Simulation summary

compound & space group & system & functional & remark & result \\
\hline
AlNaO$_4$Sn & #82 & - & MACE-MPA-0 (machine-learned potential) & - & lowest optical phonon at the zone centre (negative if imaginary) 122.4 cm⁻¹ \\
Ga$_2$STe$_3$Zn & #1 & - & r2SCAN & - & highest zone-centre vibration of the computed cell 313.2 cm⁻¹ \\
MgSiZn & #189 & - & HSE06 & without LO-TO splitting & highest zone-center phonon 267 cm⁻¹ \\
MnO$_6$Sr$_2$Zr & #225 & - & HSE06 & not the ground state & volume 12.3 Å³ per atom \\
Ag$_4$Au$_2$NbS$_8$Ta & #115 & (001) in-plane biaxial strain of -1% & LDA & - & theoretical band gap 0.92 eV \\
CuLa$_2$Si & #47 & - & HSE06 & without LO-TO splitting & highest zone-center phonon 229 cm⁻¹ \\
Ge$_3$S$_2$Se$_3$Te & #156 & - & r²SCAN+rVV10 & - & density of states within about 0.2 eV of the Fermi level 0.307 states/eV per atom \\
Co$_2$ZnZr & #139 & in the VCo$_2$Zn lattice & r2SCAN & - & magnetic moment 0.00 μB per atom \\
chalcopyrite AlCuTe$_2$ & - & (001) in-plane biaxial strain of -2.4% & HSE06 & - & strain normal to the (001) plane 2.655 % \\
HLiPd$_2$ & #227 & - & MACE-MPA-0 (machine-learned potential) & - & bulk modulus 62 GPa \\
KRhTe$_2$ & #164 & - & SCAN+rVV10 & - & formation energy -0.74 eV per atom \\
MnTe$_2$ & #164 & - & LDA & - & elastic constant C11 84.71 GPa; elastic constant C12 24.39 GPa; elastic constant C13 32.44 GPa; elastic constant C33 56.86 GPa; elastic constant C44 17.83 GPa; Poisson's ratio (Hill average) 0.307 \\
AgBTeSe & I212121 & - & OFR2 & - & electron effective mass 0.20 electron masses \\
Li2GeSe2Te & Imm2 & +1.5% biaxial strain in the (001) plane & PBEsol & doubtful & static dielectric constant 9.5 \\
Cd2STe & Cm & - & PBEsol & - & density 6.660 g/cm³; mean distance to the nearest neighbour 2.689 Å; lattice constant a 7.332 Å; lattice constant b 3.916 Å; lattice constant c 7.262 Å; β of the conventional cell 113.1 ° \\
MoFeCoPb & F-43m & - & LDA & - & density of states within about 0.2 eV of the Fermi level 1.157 states/eV per atom; mean Fermi velocity 1.757 10⁵ m/s; spin polarisation near the Fermi level 22.96 %; largest spin moment on one atom 1.238 μB \\
CrGa$_2$Se$_4$ & #164 & in the CrGa$_2$S$_4$ lattice & TM & - & theoretical band gap 0.00 eV \\
MgSc2Rh & P4mm & at 6 GPa & HSE06 & - & lowest optical phonon at the zone centre (negative if imaginary) 145.7 cm⁻¹ \\
Br$_4$InNa$_2$Tl & #10 & [100] axis strained uniaxially by -3% & HSE06 & - & lowest optical phonon at the zone centre (negative if imaginary) 25.85 cm⁻¹ \\
InO$_8$W$_2$Y & #164 & - & HSE06 & - & formation energy -2.36 eV per atom \\
AlB$_3$GaSb$_5$ & #160 & - & MS0 & doubtful: the gap is so narrow that the bands may be crossed or inverted & theoretical smallest direct gap 0.158 eV \\
HfN$_3$NbZr & #156 & (0001) in-plane biaxial strain of -2.25% & HSE03 & - & theoretical band gap 0.00 eV \\
Ba$_2$Br$_3$H$_3$O$_3$Sr & #146 & [11$\bar{2}$0] axis strained uniaxially by +2% & r2SCAN & - & theoretical smallest direct gap 4.803 eV \\
Al$_3$As$_3$Bi$_2$In$_2$ & #44 & - & PBEsol & - & density of states within about 0.2 eV of the Fermi level 0.079 states/eV per atom; shear modulus (Hill average) 23.29 GPa; Young's modulus (Hill average) 60.93 GPa; Poisson's ratio (Hill average) 0.308; longitudinal speed of sound in a polycrystal 3.877 km/s; transverse speed of sound in a polycrystal 2.041 km/s \\